Crystal & Symmetry & Case & Method & Remark & Axial ⁹¹Zr hyperfine coupling b (A∥ = a + 2b) [MHz] \\
\hline
ordered Hf$_{0.5}$Zr$_{0.5}$O$_2$ & #7 & gallium–tungsten defect pair (GaHf–WHf), polar orthorhombic phase, Hf and Zr in alternate (001) planes, charge -1, spin 1, about C1 symmetry, nucleus: Zr with 7 O at 2.02 to 2.31 Å, 3.41 Å from the atom with the most spin & DD-PBE0 on HSE06 geometries & hardly checked against measurements for such a metal; the isotropic part lacks core polarization & 0.25 \\